Calculated properties

[RPBE ΔSCF on r²SCAN+rVV10 geometries] 0.25 ML O(fcc)/Ir(111)-(2×2), F atom (bonded to C; one of 6 alike) of intact adsorbed hexafluoroacetylacetone (enol), coverage 0.98 per nm² (remark: not checked against measurements; a bond of the surface opens): core-level F 1s binding-energy shift (relative to F bonded to C in gaseous Hhfac, a mean over 6 such atoms, after adding the adsorbate-free surface's work function) = -2.01 eV
[r²SCAN ΔSCF on r²SCAN+rVV10 geometries] clean hexagonal La₂O₃(0001), F atom (bonded to C, and to La of the surface) of intact adsorbed hexafluoroacetylacetone (enol), coverage 0.83 per nm² (remark: not checked against measurements; a little less sure, as it converged slowly): F 1s chemical shift relative to F bonded to C in gas-phase Hhfac, mean over 3 alike atoms = -1.75 eV, final-state (screening) part of the F 1s shift (relative to F bonded to C in gaseous Hhfac, a mean over 3 such atoms) = -1.30 eV
[PBEsol ΔSCF on r²SCAN+rVV10 geometries] hydroxylated rutile SnO2(110), with 4.7 terminal OH and 4.7 bridging OH per nm², F atom (in C2F3O2; bonded to C; one of 3 alike) of the adsorbed product of the step OH* + CF3COOH → O2CCF3* + H2O, coverage 0.78 per nm² (remark: not checked against measurements; the product may have lower forms): F 1s BE shift (reference: F attached to C in CF₃COOH vapor) = -1.62 eV
[RPBE ΔSCF on r²SCAN+rVV10 geometries] clean (100) surface of TiN, F atom (bonded to C, and to Ti of the surface) of intact adsorbed CF3, coverage 0.86 per nm² (remark: not checked against measurements): F 1s BE shift (after adding the work function of the surface without adsorbates, reference: F attached to H in HF vapor) = -5.50 eV
[r²SCAN ΔSCF on r²SCAN+rVV10 geometries] clean (101)-oriented anatase-type TiO₂ surface, F atom (bonded to Si; one of 2 alike) of intact adsorbed SiF4, coverage 0.86 per nm² (remark: not checked against measurements; at best metastable, as a reacted form is lower): F 1s BE shift (reference: F attached to Si in SiF₄ vapor) = -3.04 eV, F 1s binding-energy shift excluding final-state relaxation, relative to F bound to Si in gaseous SiF₄ = -1.50 eV, final-state relaxation contribution to the F 1s chemical shift from fluorine bonded to silicon in the free SiF₄ molecule = -1.54 eV
[PBEsol ΔSCF on r²SCAN+rVV10 geometries] clean (-111)-oriented monoclinic ZrO₂ surface, F atom (in F3S; bonded to S, and to Zr of the surface; F-S 1.81 Å, F-surface Zr 2.29 Å) of reacted SF4 (split into F3S (on O and Zr) and F (on Zr)), coverage 0.75 per nm² (remark: not checked against measurements; other products may be lower): F 1s core-level shift vs. the mean of the 4 F atoms bonded to S in gas-phase SF₄ = -3.02 eV
[r²SCAN ΔSCF on r²SCAN+rVV10 geometries] fluorinated monoclinic HfO2(-111), with 18.3 F per nm², F atom (bonded to Mo, and to Hf of the surface) of intact adsorbed MoF6, coverage 0.76 per nm² (remark: not checked against measurements; the surface is metastable, as it has a lower form; a bond of the surface opens): F 1s BE shift (reference: F attached to Mo in MoF₆ vapor) = 0.03 eV, F 1s binding-energy shift excluding final-state relaxation, relative to F bound to Mo in gaseous MoF₆ = 1.01 eV, final-state relaxation contribution to the F 1s chemical shift from fluorine bonded to molybdenum in the free MoF₆ molecule = -0.98 eV
[PBEsol ΔSCF on r²SCAN+rVV10 geometries] silicon (100) surface in the 2×1 reconstruction with one fluorine atom bonded to each dimer atom, F atom (in F4S, which has no bond to the surface; bonded to S; F-S 1.55 Å; one of 2 alike) of reacted SF6 (split into F4S (with no bond to the surface) and 2 × F (on Si)), coverage 0.85 per nm² (remark: not checked against measurements; other products may be lower; less sure, as electrons probably drifted into a level that the hole pulls down): F 1s BE shift (reference: F attached to S in SF₆ vapor) = -0.68 eV
[HSE06 ΔSCF on r²SCAN geometries] bixbyite yttrium oxide, Ge substitutional on Y neighboring a F substitutional on O, charge +2, on the Y site with 6 O at 2.25 to 2.33 Å, atom: F with 3 Y at 2.26 to 2.32 Å, 4 O at 2.77 to 2.91 Å and 1 Ge at 2.89 Å, part of the defect (remark: such values missed their lab check, which had only other elements): F 1s core-level binding energy shift relative to substitutional F on the O site in charge state +1 = -0.21 eV
[PBEsol ΔSCF on r²SCAN+rVV10 geometries] hydroxyl-terminated wurtzite ZnO(0001) with bridging OH at a surface density of 5.6 nm⁻², F atom (bonded to C; one of 6 alike) of intact adsorbed hexafluoroacetylacetone (enol), coverage 0.92 per nm² (remark: not checked against measurements; the slab has an unscreened polarization field; a bond of the surface opens): F 1s chemical shift relative to F bonded to C in gas-phase Hhfac, mean over 6 alike atoms = -3.31 eV
[all-electron r²SCAN ΔSCF on r²SCAN+rVV10 geometries] gaseous hexafluorobutadiene (C4F6), F atom (bonded to C; F-C 1.35 Å; one of 2 alike), isolated molecule: F 1s BE shift (reference: F attached to H in HF vapor) = -0.61 eV
[PBEsol ΔSCF on r²SCAN+rVV10 geometries] clean Cu(111) surface, F atom (bonded to Sn, and to Cu of the surface; one of 3 alike) of intact adsorbed SnF4, coverage 1.14 per nm² (remark: not checked against measurements; partly dissociated, with a bond stretched by over 18%): F 1s BE shift (after adding the work function of the surface without adsorbates, reference: F attached to Sn in SnF₄ vapor) = -4.35 eV
[HSE06 ΔSCF on r²SCAN+rVV10 geometries] amorphous SiO₂ surface at a coverage of 4.1 OH per nm², F atom (bonded to Si of the surface) of adsorbed atomic F, coverage 0.69 per nm² (remark: not checked against measurements; one small patch, and a learned potential made the glass; the surface is metastable, as it has a lower form; a bond of the surface opens): F 1s BE shift (reference: F attached to H in HF vapor) = -1.34 eV
[RPBE ΔSCF on r²SCAN+rVV10 geometries] clean Ru(0001) surface, F atom (in F3S; bonded to S; F-S 1.69 Å) of reacted SF4 (split into F3S (on Ru) and F (on Ru)), coverage 0.99 per nm² (remark: not checked against measurements; other products may be lower): ΔEB(F 1s) + Φ(adsorbate-free surface), relative to the average over 4 F bonded to S in gaseous SF₄ = -5.17 eV